Simulation summary

## YTiNO2 (I212121)
MN15-L results
mean electron mass: 0.75 electron masses

## nickel(II) oxide (R-3m), uniaxial strain ∥ [1-100]: -0.75%
DFT (PBEsol) results
remark: doubtful
mean electron mass: 0.90 electron masses

## Mg2SnF6 (P-62m)
SCAN results
mean electron mass: 0.62 electron masses

## C16H10CdN4O2 (P-1)
TASK results
remark: doubtful
mean electron mass: 9.09 electron masses

## 3R-molybdenum disulphide (R3m)
rev-vdW-DF2 results
mean electron mass: 0.64 electron masses
lab value: MoS2 (P63/mmc): electron mass = 0.85 m_e (approximate, electron-doped surface layer, density of order 1e13 cm-2, ARPES)

## Ta3Sr4NaO12 (Im-3m)
DFT (PBEsol) results
mean electron mass: 0.72 electron masses

## 36H-SiC (P3m1)
r2SCAN meta-GGA results
mean electron mass: 0.49 electron masses
lab value: SiC (alpha, wurtzite, P63mc): electron mass = 0.6 m_e (300 K)

## TiGa4O8 (C2/m), under 6 GPa
DFT (PBEsol) results
mean electron mass: 1.01 electron masses

## Zr2N2O (I4/mmm)
HSE06 hybrid DFT results
remark: doubtful
mean electron mass: 0.35 electron masses

## Tl2SeCl4Br2 (I4/mmm), -3% biaxial strain in the (001) plane
TM results
mean electron mass: 0.55 electron masses

## B-Ta2O5 (C2/c), -1% biaxial strain in the (100) plane
BEEF-vdW results
mean electron mass: 2.33 electron masses

## monoclinic Cu2GeS3 (Cc)
DFT (PBEsol) results
mean electron mass: 0.12 electron masses